formula, case, method, remark, CTL (+1/0) referenced to the VBM of single-layer WSe₂ [eV]
an O vacancy near the interface of amorphous HfO2 on monolayer WSe2, "6.3 Å into the amorphous HfO2 from interface 2, at a site bonded to 3 Hf", TASK, one site in one model; a metastable level in HSE06; the glass itself may hold the carrier; the same calculation in HSE06 missed its lab check, 1.46